PBEsol on HSE06 geometries gives F at an interstitial site neighboring F replacing O (F$_{\mathrm{i}}$–F$_{\mathrm{O}}$) in cubic In$_2$O$_3$ (charge +1, spin 1/2, about C1 symmetry, nucleus: In with 6 O at 2.09 to 2.22 Å, 2.09 Å from the atom with the most spin) (remark: the isotropic part lacks core polarization) an isotropic ¹¹⁵In hyperfine coupling a of -160 MHz and an axial ¹¹⁵In hyperfine coupling b (A∥ = a + 2b) of 4.32 MHz. PBEsol on HSE06 geometries predicts that H at an interstitial site neighboring a Zn antisite on the Ga site (H$_{\mathrm{i}}$–Zn$_{\mathrm{Ga}}$) in InGaZnO$_4$ (P2/m, monoclinic) (Ga and Zn ordered in rows, charge +1, spin 1/2, about C1 symmetry, nucleus: In with 6 O at 2.15 to 2.24 Å, 4.66 Å from the atom with the most spin) (remark: the isotropic part lacks core polarization) has an isotropic ¹¹⁵In hyperfine coupling a of -31.1 MHz and an axial ¹¹⁵In hyperfine coupling b (A∥ = a + 2b) of 0.56 MHz.